DFT results

H3SBr (R3m) (+3% uniaxial strain along [1-100]) was studied in PBEsol+D4, where its E_strain equals 0.931 meV per atom and its applied uniaxial stress (σ > 0 for tension) equals 0.721 GPa.
Within rVV10, Br2ICl (C2/m) (+1.5% biaxial strain in the (001) plane) (remark: doubtful: it relaxed to a cell whose proportions differ from the given one's by over 8%) is found to have an E_strain of 0.798 meV per atom and an average in-plane normal stress (+ tensile, − compressive) of 0.266 GPa.